Calculated properties

| Crystal | Symmetry | System | Theory | Remark | Result | experimental value |
|---|---|---|---|---|---|---|
| hexagonal TiGeO₄ | P6₃mc | - | PET-MAD-S 1.6 (machine-learned potential) | doubtful: the cell and its end members may not have kept one structure | E_mix (ref. TiO₂ and GeO₂, both P63/mmc) -55.64 meV/atom | - |
| YNaOS | P3m1 | (11-20) surface, 8.5 Å film | GGA-PBEsol | - | CBM depth below vacuum 2.0 eV | - |
| Ni2SSe | P4mm | sheet, 5 layers | DFT-LDA | doubtful | E_vac − EF 4.8 eV | - |
| cubic Ag₄Br₃Cl | Pm3̄m | Pb(Ag) defect (next to 6 Br), 1 in 16 | r2SCAN meta-GGA | doubtful: it includes the strain energy of another functional's geometry | substitution energy 0.7 eV | - |
| trigonal cadmium metaarsenate | P3̄1m | neutral Vac(As) defect, 27-atom cell | DFT-LDA | - | net spin magnetization integrated over the cell 5 Bohr magnetons; maximum local spin moment 0.624 Bohr magnetons | - |
| hexagonal TaSiC₂ | P6₃mc | neutral Vac(C) defect (next to 1 Si and 3 Ta), 32-atom cell, from the pure elements | GGA-PBE | - | E_f 1.1 eV | - |
| LuCoTeSe | P3m1 | (11-20) surface, 5.6 Å film | DFT-LDA | - | specific surface energy 1.1 J/m^2 | - |
| orthorhombic SrPbS₂O₈ | Pmc2₁ | - | HSE06@PBE | - | computed bandgap energy 5.8 eV | - |
| monoclinic GaAl₃P₄ | Cc | - | DFT-LDA | - | volume per atom 20 Å³ per atom | - |
| orthorhombic SnGe₃Si₂N₈ | Imm2 | - | r2SCAN0 | - | computed widest gap in the density of states around EF 4.634 eV; computed E_LUMO − E_HOMO 4.634 eV | - |
| Na2HgSI | P4/mmm | - | GGA-PBE | - | bulk elastic modulus 21 GPa | - |
| W | Im-3m | (110) surface, 13.4 Å film | GGA-PBEsol | - | mean distance to the closest neighbouring atom 2.688 Å; separation of the film's two opposite outermost atomic planes 11.01 Å; minimum interatomic distance 2.665 Å | - |
| Ge3C | P-6m2 | - | PET-OMat-S (machine-learned potential) | - | Hill shear modulus 41.57 GPa; aggregate Young's modulus Y (VRH) 101.6 GPa; elastic constant C11 100.7 GPa; elastic constant C12 15.18 GPa; elastic constant C13 43.70 GPa; elastic constant C33 178.9 GPa | - |
| monoclinic Sc₂InAlN₄ | Cm | neutral Al(Sc) defect (site 1 of 2), 32-atom cell | r2SCAN+rVV10 | - | computed widest gap in the density of states around EF 1.945 eV; computed E_LUMO − E_HOMO 1.945 eV | - |
| CoTi | - | (110)-oriented film, about 12 Å thick, with Al for the outermost Ti | GGA-PBEsol | - | E_vac − EF 4.8 eV | - |
| rhombohedral PdCuSi₂Ge₂ | R3m | - | GGA-PBE | - | E_f 0.0 eV atom⁻¹ | - |
| Ga5NP3As | Imm2 | (100) surface, 3.8 Å film | optB88-vdW | - | computed Eg (direct) 0.571 eV | - |
| rock-salt PbTe | Fm-3m | - | GGA-PBEsol | - | lattice parameter along the a axis 6.435 Å; density 8.346 g/cc; mean distance to the closest neighbouring atom 3.217 Å; mean Te–neighbor distance (6 nearest neighbors) 3.217 Å | a = 6.46 Å (cubic, 298 K), density 8.22 g/cm³ (rock-salt) |
| HfSn₃Te₂S₆ | - | atomically thin sheet | r2SCAN meta-GGA | doubtful | mixing energy relative to isostructural HfSn₃S₈ and HfSn₃Te₈ sheets 17.73 meV/atom | - |
| Ga2S3 | Imm2 | (100) surface, 12.6 Å film | GGA-PBE | doubtful: it includes the strain energy of another functional's geometry | specific surface energy 0.3 J/m^2 | - |
| rhombohedral Zn₂SSe(112̄0) | R3m | 7.9 Å film | PET-OMat-S (machine-learned potential) | - | specific surface energy 0.3 J/m^2 | - |
| 2H-zinc(II) selenide(112̄0) | - | 6.0 Å film | PET-MAD-S 1.6 (machine-learned potential) | - | specific surface energy 0.4 J/m^2 | ZnSe (F-43m): surface energy 0.6 J/m² ((110) face, fracture energy, fracture experiments) |
| monoclinic Te₂GeO₆(010) | P2₁/c | 13.8 Å film | PBE+D3 | - | IP 6.4 eV | - |
| RuIr | - | (110)-oriented film, about 8 Å thick ({100} on the underlying cubic axes) | DFT-LDA | - | E_vac − EF 5.6 eV | - |
| monoclinic InGaPAs(010) | Cm | 8.2 Å film | GGA-PBE | - | specific surface energy 0.4 J/m^2 | - |
| rhombohedral BiAlO3 | R3c | - | GGA-PBE | - | volume per atom 11 Å³ per atom | - |
| Nb2WMo2 | I4/mmm | (101) surface, 12.6 Å film | GGA-PBE | - | mean density of states in a window of roughly ±0.2 eV centred on EF 0.806 states/eV per atom | - |
| zirconium oxide | - | (100)-oriented film, about 8 Å thick, with S for the outermost O | SCAN | - | CBM depth below vacuum 5.2 eV | - |
| orthorhombic barium titanium oxide | Amm2 | neutral Vac(Ba) defect, 30-atom cell, from the pure elements | GGA-PBEsol | - | E_f 9.2 eV | - |
| NiAs-type magnesium telluride(101̄0) | P6₃/mmc | 18.1 Å film | r2SCAN meta-GGA | - | specific surface energy 0.5 J/m^2 | - |
| trigonal InGaAs₂(112̄0) | P3m1 | 8.3 Å film | DFT-LDA | doubtful: it includes the strain energy of another functional's geometry | specific surface energy 0.6 J/m^2 | - |
| tetragonal Mg₂SnSiN₄ | I4̄ | - | PBE+D3 | doubtful: it includes the strain energy of another functional's geometry | E_f -0.9 eV atom⁻¹ | - |